{"compound": "Ba₂CuO₂Cl", "space_group": "R-3m, No. 166", "method": "hybrid DFT (HSE06)", "highest Γ-point phonon frequency without LO–TO splitting (HSE06) [cm-1]": 635, "dS/dΩ of the strongest Raman line with ω > 50 cm⁻¹ (HSE06) [10⁻⁹ per cm and steradian]": 167.3, "total Raman scattering efficiency above 50 cm⁻¹ (HSE06, LO modes excluded) [10⁻⁹ per cm and steradian]": 181.1, "area of the most intense Raman band as a percentage of the total spectral area (HSE06) [%]": 92, "ω of the strongest Raman mode in HSE06 [cm-1]": 249}
{"compound": "SnTa₂Se₄", "space_group": "Imm2, No. 44", "method": "r2SCAN+rVV10", "modulus of elasticity in shear [GPa]": 31, "E [GPa]": 77}
{"compound": "Ca₂NdNbO₆", "space_group": "Pc, No. 7", "system": "(11-3)-oriented surface", "method": "DFT (r2SCAN)", "surface energy σ [J m⁻²]": 1.2}
{"compound": "wurtz-stannite Li₂CdGeO₄", "method": "TASK", "computed difference between the minimum direct gap and the fundamental gap with the TASK functional [eV]": 0.16}
{"compound": "orthorhombic magnesium silicon nitride", "expt.": "band gap 5.6 eV (X-ray emission and absorption)", "method": "hybrid DFT (HSE06)", "computed VBM–CBM gap [eV]": 5.5}
{"compound": "InAl₂As₃", "space_group": "P3m1, No. 156", "method": "r2SCANh", "static k value": 11}
{"compound": "lanthanum orthoantimonate (LaSbO₄)", "space_group": "P2₁/c, No. 14", "method": "DD-RSH-CAM with spin-orbit coupling", "computed VBM–CBM gap [eV]": 5.3}
{"compound": "ScMn₂Pd₉", "space_group": "P4/mmm, No. 123", "method": "DFT (r2SCAN)", "average volume per atom [Å³ per atom]": 15}